Compound & Case & Functional & Remark & Result \\
\hline
amorphous InGaZnO$_4$ cooled from the melt at 3 K/ps & Zn atom (bonded to 4 O and 1 H; to 5 O without the defect; 1.76 Å from the defect) at interstitial H (charge -1; as H on metal; nearest metals Zn at 1.6 Å, Zn at 1.8 Å, Ga at 2.8 Å, Ga at 3.0 Å and In at 3.1 Å) & LAK on r²SCAN geometries & such values missed their lab check; a learned potential made the glass; usually not the lowest form at this charge & electric quadrupole interaction constant C_Q(⁶⁷Zn) 20.9 MHz \\
α-cristobalite SiO$_2$(101) surface with 4.9 single silanol groups per nm² & Sc atom (bonded to 11 C, and to O of the surface) of intact adsorbed ScCp3, θ = 0.61 nm⁻² & r²SCAN ΔSCF on r²SCAN+rVV10 geometries & its lab check passed, but had no case like this; partly dissociated, with a bond stretched by over 18%; its calibration, in a metal, may not carry over; less sure for a transition metal in a compound & Sc 2p3/2 core ionization energy (relative to the vacuum level of the surface with no adsorbate, calibrated using one experimental peak) 405.04 eV \\